Formula	Space group	System	Functional	Average Rh 3d5/2 core-electron binding energy (CEBE) in the core-hole approach [eV]	Range of Rh 3d5/2 core-level binding energies across sites [eV]
Rh<sub>2</sub>CsAs<sub>2</sub>	I4/mmm	-	r2SCAN, with a core hole	307.68	0.00
Rh<sub>2</sub>LaP<sub>2</sub>	P4/nmm	element: Rh	r2SCAN, with a core hole	307.35	0.54
Rh<sub>3</sub>Mg<sub>4</sub>P	Im-3m	element: Rh	r2SCAN, with a core hole	306.29	0.00